formula; space group; system; functional; remark; ΔE_B(O 1s) relative to the same site in the perfect lattice [eV]; O 1s binding energy minus its site-averaged value in the defect-free lattice [eV]
monoclinic HfO2; P21/c; Br on O's site, charge -1, on the O site with 3 Hf at 2.04 to 2.14 Å, atom: O with 3 Hf at 2.01 to 2.20 Å and 1 Br at 2.60 Å, 2.6 Å from the defect; HSE06 ΔSCF on r2SCAN geometries; such values missed their lab check; -0.68; -0.93